First-principles data

formula & symmetry & system & measured & functional & remark & result \\
\hline
Rb (rubidium) & Im-3m & [001] axis strained uniaxially by +1% & unstrained Rb (Im-3m): density 1.532 g/cm³ (at STP) & PBEsol & - & density 1.668 g/cm³; mean distance to the nearest neighbour 4.799 Å; shortest distance from Rb to its first shell of neighbours 4.799 Å; longest distance from Rb to its first shell of neighbours 4.799 Å; mean transverse strain -0.589 % \\
lead tin zirconium oxide Pb2SnZrO6 & P4/mmm & - & - & r²SCAN & - & density 8.548 g/cm³; lattice constant a 5.813 Å; lattice constant c 4.141 Å \\
NbSi4CGe4 & R3m & - & - & PBEsol & - & density 4.425 g/cm³; mean distance to the nearest neighbour 2.256 Å; lattice constant a 3.764 Å; lattice constant c 46.58 Å; mean distance from the Nb site to its first shell of neighbours 1.979 Å \\
Ni (nickel) & - & - & density 8906 kg/m³ (293 K, 99.9% pure) & PBEsol & doubtful & density 9.373 g/cm³; mean distance to the nearest neighbour 2.450 Å; mean distance from the Ni site to its 12 nearest neighbours 2.450 Å \\